Calculated properties

Crystal & Space group & Case & Theory & Remark & Atomic spin population (Voronoi partitioning) [electrons] \\
\hline
diamond cubic Si & Fd-3m & B on Si's site next to Zn on Si's site, charge 0, spin 1/2, about Cs symmetry, nucleus: Si with 3 Si at 2.33 to 2.36 Å and 1 Zn at 2.34 Å, 4.02 Å from the atom with the most spin & r2SCAN on HSE06 geometries & the ground state is unsure; probably depends on the cell's size & 0.003 \\